Calculations on BiBO3 [R3m, rhombohedral] with r2SCAN+rVV10 yield a crystal density of 7.44 g/cc, an energy relative to competing phases of 46 meV/atom and a cohesive energy E_c of 5.44 eV/atom. Calculations on W3Ge2 [I4/mmm, tetragonal] with r2SCAN yield a crystal density of 15.11 g/cc, an energy relative to competing phases of 94 meV/atom, a cohesive energy E_c of 6.24 eV/atom and a density of states at the Fermi level of 0.28 per eV per atom. With r2SCAN, we obtain for HfFeP [Pnma, orthorhombic] (without spin polarization) a crystal density of 10.95 g/cc, a cohesive energy E_c of 5.73 eV/atom and a density of states at the Fermi level of 0.724 per eV per atom. Calculations on Sc4Mg3Ag3 [P4/mmm, tetragonal] with r2SCAN yield a crystal density of 4.51 g/cc, an energy relative to competing phases of 12 meV/atom, a cohesive energy E_c of 3.15 eV/atom and a density of states at the Fermi level of 0.59 per eV per atom. Calculations on Ca2YFeO5 [P63/mmc, hexagonal] with r2SCAN yield a crystal density of 4.18 g/cc and a cohesive energy E_c of 5.92 eV/atom. Calculations on BaCu3SbO5 [C2/m, monoclinic] with r2SCAN yield a crystal density of 5.90 g/cc, an energy relative to competing phases of 69 meV/atom and a cohesive energy E_c of 4.45 eV/atom. With r2SCAN+rVV10, we obtain for LaZnSiSb [P21, monoclinic] a crystal density of 6.11 g/cc, an energy relative to competing phases of 119 meV/atom, a cohesive energy E_c of 4.04 eV/atom and a density of states at the Fermi level of 0.07 per eV per atom. Calculations on Sn4C [P-3m1] with r2SCAN yield a crystal density of 5.13 g/cc, an energy relative to competing phases of 46 meV/atom, a cohesive energy E_c of 4.09 eV/atom and a density of states at the Fermi level of 0.06 per eV per atom.